First-principles data

transfer of one nitrogen atom from N2O* to the surface, leaving NO*, on Ir(111) initially covered with 1.9 Cp rings/nm², slab area 1.61 × 10⁻¹⁴ cm² per cell | harmonic transition-state theory on rev-vdW-DF2 (remark: this method missed its lab check on clean surfaces' barriers; the layer rearranges into a lower form than its reference; the layer has a lower arrangement that the search missed; the barrier may be too high, as the path starts above the reactants' lowest state; counts from the reactant's rearranged layer; the top may be too high, as its layer is in a higher form than the reactant's) | base-10 logarithm of the forward reaction rate constant in s⁻¹ at 200 °C: 6.0 | base-10 logarithm of the forward reaction rate constant in s⁻¹ at 300 °C: 7.3 | base-10 logarithm of the forward reaction rate constant in s⁻¹ at 400 °C: 8.2
the reaction NH3* → NH2* + H* on Mo(321) precovered with 1.2 C6H6 per nm², 1.67 nm² cell | harmonic transition-state theory on r2SCAN+rVV10//rev-vdW-DF2 (remark: the same calculation in rev-vdW-DF2 missed its lab check on clean surfaces' barriers) | base-10 logarithm of the forward reaction rate constant in s⁻¹ at 200 °C: 7.8 | base-10 logarithm of the forward reaction rate constant in s⁻¹ at 300 °C: 8.6 | base-10 logarithm of the forward reaction rate constant in s⁻¹ at 400 °C: 9.1 | common logarithm of the rate constant of the back reaction in s⁻¹ per site, at 300 °C and unit coverages: -5.6
the reaction Al(CH3)2Cl* → Al(CH3)2* + Cl* on Al/Ni-terminated NiAl(110) precovered with 3.2 PF3 per nm², 0.94 nm² cell | harmonic transition-state theory on optB88-vdW//rev-vdW-DF2 (remark: the same calculation in rev-vdW-DF2 missed its lab check on clean surfaces' barriers; it may split as it lands; no saddle was found on the path; may be too fast, as any rise to the separated fragments isn't counted) | base-10 logarithm of the forward reaction rate constant in s⁻¹ at 200 °C: 11.2 | base-10 logarithm of the forward reaction rate constant in s⁻¹ at 300 °C: 11.6 | base-10 logarithm of the forward reaction rate constant in s⁻¹ at 400 °C: 11.9
decomposition step of surface-bound cyclic CH(CH2CH3)CH2CH2CH2CH2 to cyclic C(CH2CH3)CH2CH2CH2CH2 plus adsorbed H on Rh(100) | harmonic transition-state theory on optB88-vdW//rev-vdW-DF2 (remark: the same calculation in rev-vdW-DF2 missed its lab check on barriers) | base-10 logarithm of the forward reaction rate constant in s⁻¹ at 200 °C: 5.9 | base-10 logarithm of the forward reaction rate constant in s⁻¹ at 300 °C: 7.0 | base-10 logarithm of the forward reaction rate constant in s⁻¹ at 400 °C: 7.9 | common logarithm of the rate constant of the back reaction in s⁻¹ per site, at 300 °C and unit coverages: 7.6 | log10 of the reactive uptake coefficient per gas-surface collision at T = 300 °C: -0.7
the reaction CH3OH* → CH3* + OH* on Ru(0001) precovered with 1.3 dmbd per nm², 1.59 nm² cell, dmbd: 2,3-dimethylbutadiene | harmonic transition-state theory on r2SCAN+rVV10//rev-vdW-DF2 (remark: the same calculation in rev-vdW-DF2 missed its lab check on clean surfaces' barriers; only an estimate, as no saddle converged) | base-10 logarithm of the forward reaction rate constant in s⁻¹ at 200 °C: 1.4 | base-10 logarithm of the forward reaction rate constant in s⁻¹ at 300 °C: 3.4 | base-10 logarithm of the forward reaction rate constant in s⁻¹ at 400 °C: 4.8 | common logarithm of the rate constant of the back reaction in s⁻¹ per site, at 300 °C and unit coverages: -5.8 | log10 of the reactive sticking probability at 300 °C, assuming no blocking by the layer: -6.3
the reaction SiH3Cl* → SiH2Cl* + H* on Si-terminated CoSi2(111) precovered with 1.8 PF3 per nm², 1.12 nm² cell | harmonic transition-state theory on r2SCAN+rVV10//rev-vdW-DF2 (remark: the same calculation in rev-vdW-DF2 missed its lab check on clean surfaces' barriers; the saddle is mainly another motion than the bond's breaking; DFT didn't follow the whole path) | base-10 logarithm of the forward reaction rate constant in s⁻¹ at 200 °C: 8.3 | base-10 logarithm of the forward reaction rate constant in s⁻¹ at 300 °C: 9.1 | base-10 logarithm of the forward reaction rate constant in s⁻¹ at 400 °C: 9.7 | common logarithm of the rate constant of the back reaction in s⁻¹ per site, at 300 °C and unit coverages: -0.4